DFT results

1. S at the Σ9 (114)[1-10] symmetric tilt grain boundary in fcc Rh, one solute atom per 1.23 nm²: r²SCAN (remark: not checked against measurements; the host has moments that may be an artifact; the fracture surfaces are metastable) free-surface segregation energy from a substitutional site in bulk Rh (negative if bound) (solute left where the cleavage finds it) -2.90 eV